At the r2SCAN meta-GGA level, Pt on Ga's site in zinc-blende GaAs (F-43m) (charge +1) (remark: rough, as its electronic state depends on the k-points; rough, as its distortion may be an artifact of one k-point) shows a displacement of Pt from the lattice site of 0.15 Å.